First-principles data

Calculations on YSc6Se8 (Fm-3m, No. 225) (anion: Se) with r2SCAN yield an energy of hydrolysis to H2Se of -0.42 eV per H₂O.